| Compound | Space group | Case | Theory | Remark | Density of states within about 0.4 eV of the Fermi level [states/eV per atom] |
|---|---|---|---|---|---|
| rhombohedral ZrNb₅N₆ | R32 | point defect V(Zr)⁰, supercell size: 48 atoms | r2SCAN meta-GGA | - | 0.277 |
| hexagonal LaInAl | P6̄m2 | - | DFT (PBEsol) | - | 0.567 |
| rhombohedral LaNiO₃ | - | point defect Bi(Ni), substitution level 1/8 | DFT (PBEsol) | - | 0.336 |
| cubic perovskite BaNbO3 | Pm-3m | Na substituting for Nb, 1 in 8 | rMS-RPBEl | doubtful | 0.183 |
| rhombohedral Sr₂Pt₃Sn | R3̄m | - | MS0 | - | 0.447 |
| Sc2GeTe | R-3m | neutral Sc-on-Ge antisite, 28-atom cell | r²SCAN+rVV10 | - | 0.484 |
| monoclinic Mo₂Ru₂CN | Pm | point defect N(Ru)⁰ (next to 2 C and 1 N), supercell size: 36 atoms | HSEsol | - | 0.407 |
| orthorhombic CaPd₂Sb | Pnma | point defect Ta(Ca), substitution level 1/8 | OFR2 | - | 0.348 |